DFT results

| Formula | Space group | Functional | Mean atomic volume [Å³/atom] |
|---|---|---|---|
| Ba2TiNbS6 | P-3m1, trigonal | CHGNet 0.3.0 (machine-learned potential) | 23.7 |